Computed values

Q: What does r²SCAN give for Ca2Os2SiGeC [Cm, #8]?
A: The DOS within ~0.4 eV of EF is 0.331 states/eV per atom, the highest Γ-point phonon frequency of the simulation cell is 926.9 1/cm and the excess enthalpy over a mechanical mixture of C2/m Ca2Os2Ge2C and C2/m Ca2Os2Si2C is -2.118 meV/atom.

Q: What does SCAN give for ZrNbAl4 [P6/mmm]?
A: The DOS within ~0.4 eV of EF is 0.712 states/eV per atom.

Q: What does HSE06 give for Zr6CB5 [P4/mmm]?
A: The DOS within ~0.4 eV of EF is 0.453 states/eV per atom.

Task: estimate the PBEsol result for InTaSe4 [P2/c, #13].
Answer: DOS within ~0.4 eV of EF 0.231 states/eV per atom

Task: estimate the HSE06 result for Ru2Rh4In5Ga [I4mm] (+3% uniaxial strain along [110], other dimensions held).
Answer: DOS within ~0.4 eV of EF 0.235 states/eV per atom, total energy per atom referenced to zero strain 11.25 meV/atom and stress along the uniaxial loading direction (positive for tension) 7.390 GPa

Q: What does LDA (VWN) give for B20 RhSn?
A: The DOS within ~0.4 eV of EF is 0.391 states/eV per atom.

Task: estimate the LDA result for PtAg2Au [P4/mmm, #123].
Answer: DOS within ~0.4 eV of EF 0.348 states/eV per atom

Task: estimate the rev-vdW-DF2 result for BaZn2P2 [Fmmm, #69].
Answer: DOS within ~0.4 eV of EF 0.330 states/eV per atom

Q: What does AM05 give for Ti3RuNiCu [P4mm]?
A: The DOS within ~0.4 eV of EF is 1.072 states/eV per atom.

Q: What does HISS give for IrPb [Cmcm]?
A: The DOS within ~0.4 eV of EF is 0.308 states/eV per atom.

Q: What does vdW-DF2 give for Ba2Pd2Si3Ge3 [C2]?
A: The DOS within ~0.4 eV of EF is 0.420 states/eV per atom and the excess enthalpy over a mechanical mixture of I4mm BaPdSi3 and I4mm BaPdGe3 is 8.914 meV/atom.

Q: What does mBEEF give for MnPd3O6 [Cmmm, #65]?
A: The DOS within ~0.4 eV of EF is 0.331 states/eV per atom, the electron spin polarization in an energy window around EF is -3.59 % and the maximum local spin moment is 4.292 μ_B.

Q: What does LDA (VWN) give for Ti10AlGa [C2/m, #12]?
A: The DOS within ~0.4 eV of EF is 1.322 states/eV per atom.

Q: What does rev-vdW-DF2 give for Ta2W2Ti [P-1, #2]?
A: The DOS within ~0.4 eV of EF is 1.059 states/eV per atom.

Task: estimate the rSCAN result for Ti3Te2 [I4/mmm, #139].
Answer: DOS within ~0.4 eV of EF 0.776 states/eV per atom

Task: estimate the r2SCAN+SOC result for TaMoN2 [P-6].
Answer: DOS within ~0.4 eV of EF 0.438 states/eV per atom

Q: What does optB86b-vdW give for Au4In2Sn3BiSb2 [I-42m]?
A: The DOS within ~0.4 eV of EF is 0.443 states/eV per atom.

Task: estimate the rev-vdW-DF2 result for VNbWC3 [I4mm, #107].
Answer: DOS within ~0.4 eV of EF 0.513 states/eV per atom

Q: What does vdW-DF-cx give for V3MoCu4Al4 [I4mm]?
A: The DOS within ~0.4 eV of EF is 0.500 states/eV per atom.

Q: What does r2SCAN+SOC give for MgTaN2 [R-3m, #166]?
A: The DOS within ~0.4 eV of EF is 0.273 states/eV per atom.

Q: What does r²SCAN give for Sr2CuAgAl4Si2 [C2, #5]?
A: The DOS within ~0.4 eV of EF is 0.223 states/eV per atom, the highest Γ-point phonon frequency of the simulation cell is 373.5 1/cm and the excess enthalpy over a mechanical mixture of Imm2 SrAgAl2Si and Imm2 SrCuAl2Si is -1.300 meV/atom.

Task: estimate the HSE12s result for HfZrZnN [C2/m, #12].
Answer: DOS within ~0.4 eV of EF 0.342 states/eV per atom and excess enthalpy over a mechanical mixture of R-3m Hf2ZnN and R-3m Zr2ZnN -4.625 meV/atom

Q: What does LDA (VWN) give for LaNb2Ru3 [P4/mmm, #123]?
A: The DOS within ~0.4 eV of EF is 0.698 states/eV per atom.

Q: What does optPBE-vdW give for MoW3Ir2Ni2 [Fmm2, #42]?
A: The DOS within ~0.4 eV of EF is 0.738 states/eV per atom and the excess enthalpy over a mechanical mixture of Pmmm Mo2IrNi and Pmmm W2IrNi is -1.988 meV/atom.

Task: estimate the PBEsol result for Pd2GaAl2 [C2/m, #12].
Answer: DOS within ~0.4 eV of EF 0.244 states/eV per atom

Task: estimate the r²SCAN result for MnAu7 [I4/mmm, #139] (same cell size and shape as MnPt7).
Answer: DOS within ~0.4 eV of EF 0.313 states/eV per atom, highest Γ-point phonon frequency of the simulation cell 217.9 1/cm and maximum local spin moment 4.316 μ_B

Q: What does HSE06 give for Ti2VSi2 [P4/mbm]?
A: The DOS within ~0.4 eV of EF is 0.393 states/eV per atom and the highest Γ-point phonon frequency of the simulation cell is 504.6 1/cm.

Task: estimate the TPSS result for cubic BaNbO3.
Answer: DOS within ~0.4 eV of EF 0.251 states/eV per atom

Task: estimate the BEEF-vdW result for B12SiC [R3m, #160].
Answer: DOS within ~0.4 eV of EF 0.207 states/eV per atom and highest Γ-point phonon frequency of the simulation cell 1079 1/cm

Q: What does MS0 give for L12-ordered Au3Cu?
A: The DOS within ~0.4 eV of EF is 0.262 states/eV per atom.

Task: estimate the HSE06 result for CNb2 [P-3m1].
Answer: DOS within ~0.4 eV of EF 0.274 states/eV per atom

Q: What does HSE12+SOC give for titanium ditelluride [Pbcn, #60]?
A: The DOS within ~0.4 eV of EF is 0.381 states/eV per atom.